Computed values

When the (010) surface of TaPt5 in Cmmm (5.9 Å film) is calculated with r2SCAN meta-GGA, the average DOS within approximately ±0.2 eV of the Fermi level is 0.621 states/eV per atom.

When TlInCdGeSe4 in I222 is calculated with r2SCAN+rVV10 (remark: doubtful: the cell and its end members may not have kept one structure), the mixing enthalpy with respect to I-42m Tl2CdGeSe4 and I-42m In2CdGeSe4 is 1.128 meV per atom.

When filled β-Mn-type Mo3Pt2N is calculated with HSE06 hybrid DFT (remark: doubtful: it includes the strain energy of another functional's geometry), the formation energy is -0.4 eV per atom.

When the germanium dioxide(110) surface in C2/m (11.3 Å film) is calculated with HSE06 hybrid DFT, the calculated direct gap Eg,dir is 3.542 eV. When bulk GeO2 (rutile, P42/mnm) is measured, the band gap is 4.68 eV.